{"formula": "Chevrel-phase Mo6S8Y", "sg": "R-3", "xc": "DFT (r2SCAN)", "electronic density of states near the Fermi level (within about 0.4 eV) [states/eV per atom]": 0.360}
{"formula": "NbGe2", "sg": "P3212", "case": "Mn substituting for Ge, 1 in 18", "xc": "DFT-PBEsol", "electronic density of states near the Fermi level (within about 0.4 eV) [states/eV per atom]": 0.383, "spin polarisation of the electronic states near the Fermi level [%]": -0.90, "total spin magnetic moment of the cell [Bohr magnetons]": 3.567, "largest atomic spin magnetic moment [Bohr magnetons]": 3.248}
{"formula": "D019 SnTi3", "case": "manganese at the tin position (MnSn), doped with 25% manganese", "xc": "DFT (LDA)", "electronic density of states near the Fermi level (within about 0.4 eV) [states/eV per atom]": 1.316, "spin polarisation of the electronic states near the Fermi level [%]": 3.50, "total spin magnetic moment of the cell [Bohr magnetons]": 4.233, "largest atomic spin magnetic moment [Bohr magnetons]": 3.788}
{"formula": "Y8GaP3Se4", "sg": "R-3m", "xc": "DFT (LDA)", "electronic density of states near the Fermi level (within about 0.4 eV) [states/eV per atom]": 0.304}
{"formula": "MnNiSn", "sg": "F-43m", "case": "iron at the nickel position (FeNi), 1 of 8 replaced", "xc": "hybrid DFT (HSE06)", "electronic density of states near the Fermi level (within about 0.4 eV) [states/eV per atom]": 0.407, "spin polarisation of the electronic states near the Fermi level [%]": -17.19, "total spin magnetic moment of the cell [Bohr magnetons]": 33.61, "largest atomic spin magnetic moment [Bohr magnetons]": 4.136}
{"formula": "La2PtAs2", "sg": "P63/mmc", "case": "Bi substituting for As (6-fold site), 1 in 12", "xc": "hybrid DFT (HSE06)", "electronic density of states near the Fermi level (within about 0.4 eV) [states/eV per atom]": 0.121}
{"formula": "Sc8Se", "sg": "P-62m", "xc": "DFT (LDA)", "electronic density of states near the Fermi level (within about 0.4 eV) [states/eV per atom]": 1.273}
{"formula": "Al2NiPt", "sg": "I-4m2", "case": "neutral platinum-site vacancy (VPt), 36 atoms/cell", "xc": "DFT (LDA)", "electronic density of states near the Fermi level (within about 0.4 eV) [states/eV per atom]": 0.279}
{"formula": "MoW3", "sg": "Fm-3m", "case": "neutral antisite molybdenum on the tungsten sublattice (MoW) (next to 4 Mo and 4 W), 32 atoms/cell", "xc": "DFT-PBEsol", "remark": "doubtful", "electronic density of states near the Fermi level (within about 0.4 eV) [states/eV per atom]": 0.569}
{"formula": "HfSbSe4", "sg": "C2/m", "xc": "TASK", "electronic density of states near the Fermi level (within about 0.4 eV) [states/eV per atom]": 0.259}
{"formula": "Y2PdGa7", "sg": "P-4m2", "case": "neutral Ga-on-Y antisite, 30-atom cell", "xc": "TM", "electronic density of states near the Fermi level (within about 0.4 eV) [states/eV per atom]": 0.309}
{"formula": "D0c AlPt3", "xc": "LAK", "electronic density of states near the Fermi level (within about 0.4 eV) [states/eV per atom]": 0.476}